Calculated properties

triclinic HfZrO4(110) [baddeleyite (110)] on an orthorhombic PtF4(010) substrate by r2SCAN+rVV10 -> work of separation W_sep 1.12 J/m^2, shortest interatomic distance across the interface 1.96 Å, interface dipole Δ -3.91 eV
cubic Mo3Ga(110) on an orthorhombic BaTiO3(010) substrate by r2SCAN+rVV10 (remark: this method failed a lab check: work of separation) -> work of separation W_sep 2.00 J/m^2
trigonal SnS2(0001) on an ε-GaSe(0001) substrate by r2SCAN+rVV10 -> work of separation W_sep 0.27 J/m^2, shortest interatomic distance across the interface 3.70 Å, interface dipole Δ 0.21 eV
I-43m Li3NbO4(110) on Pnma CaZrO3(001) by r2SCAN+rVV10 -> work of separation W_sep 0.99 J/m^2, shortest interatomic distance across the interface 1.85 Å, interface dipole Δ -0.74 eV